First-principles data

DFT-r2SCAN predicts that Zn2Hf4O [C2/m, #12] has a calculated density of 12.16 g/cm^3, a formation energy with respect to competing phases of 45 meV per atom, a cohesive energy Ec of 5.40 eV atom⁻¹ and a D(EF) of 0.63 per eV per atom.
DFT-r2SCAN gives Zn2Mg4Ca [Cmmm, #65] a calculated density of 2.84 g/cm^3, a formation energy with respect to competing phases of 15 meV per atom, a cohesive energy Ec of 1.82 eV atom⁻¹ and a D(EF) of 0.44 per eV per atom.
DFT-r2SCAN gives NiFe3 [Cmmm, #65] a calculated density of 8.18 g/cm^3, a formation energy with respect to competing phases of 38 meV per atom, a cohesive energy Ec of 4.69 eV atom⁻¹ and a D(EF) of 0.71 per eV per atom.
r²SCAN+rVV10 predicts that CdAg3F6 [P21/c, #14] has a calculated density of 6.35 g/cm^3, a formation energy with respect to competing phases of 53 meV per atom and a cohesive energy Ec of 3.20 eV atom⁻¹.
DFT-r2SCAN predicts that BiKClF3 [Pbca, #61] has a calculated density of 4.95 g/cm^3, a formation energy with respect to competing phases of 26 meV per atom and a cohesive energy Ec of 3.65 eV atom⁻¹.
DFT-r2SCAN gives Mo7Cr8FeF48 [R-3, #148] a calculated density of 4.19 g/cm^3, a formation energy with respect to competing phases of 5 meV per atom and a cohesive energy Ec of 4.64 eV atom⁻¹.
DFT-r2SCAN gives Nb4Ru [R-3m] a calculated density of 9.25 g/cm^3, a formation energy with respect to competing phases of 3 meV per atom, a cohesive energy Ec of 6.61 eV atom⁻¹ and a D(EF) of 0.53 per eV per atom.
DFT-r2SCAN gives TiHf2N [R-3m, #166] a calculated density of 10.66 g/cm^3, a formation energy with respect to competing phases of 152 meV per atom, a cohesive energy Ec of 6.48 eV atom⁻¹ and a D(EF) of 0.61 per eV per atom.
DFT-r2SCAN gives Mg2Rh3P [P4132] (no spin) a calculated density of 7.24 g/cm^3, a cohesive energy Ec of 4.57 eV atom⁻¹ and a D(EF) of 0.135 per eV per atom.
DFT-HSE06 predicts that Ti7RuV16O32 [I222] has a calculated density of 4.76 g/cm^3 and a formation energy with respect to competing phases of 88 meV per atom.
r²SCAN+rVV10 predicts that BaAs2Se4 [P21/c, #14] has a calculated density of 5.15 g/cm^3, a formation energy with respect to competing phases of 10 meV per atom and a cohesive energy Ec of 3.56 eV atom⁻¹.
DFT-r2SCAN gives Ti4CuN2 [Cmcm] a calculated density of 5.60 g/cm^3, a formation energy with respect to competing phases of 0 meV per atom, a cohesive energy Ec of 5.85 eV atom⁻¹ and a D(EF) of 0.49 per eV per atom.
DFT-r2SCAN gives Mo2Tm2C3 [C2/m, #12] a calculated density of 9.40 g/cm^3, a formation energy with respect to competing phases of -63 meV per atom and a D(EF) of 0.22 per eV per atom.
DFT-r2SCAN gives Nb3B4 [Immm, #71] a calculated density of 7.30 g/cm^3, a formation energy with respect to competing phases of -6 meV per atom, a cohesive energy Ec of 7.11 eV atom⁻¹ and a D(EF) of 0.28 per eV per atom. As measured, it has a density of 7.33 g/cm³ (D7b, orthorhombic).
r²SCAN+rVV10 predicts that ZnK2O2 [Ibam, #72] has a calculated density of 3.56 g/cm^3, a formation energy with respect to competing phases of -19 meV per atom and a cohesive energy Ec of 3.37 eV atom⁻¹. Measurements on it find a density of 3.45 g/cm³ (single crystal, X-ray density).
DFT-r2SCAN gives AgNi23Co8 [P4/mmm, #123] a calculated density of 9.21 g/cm^3, a formation energy with respect to competing phases of 69 meV per atom, a cohesive energy Ec of 4.56 eV atom⁻¹ and a D(EF) of 1.02 per eV per atom.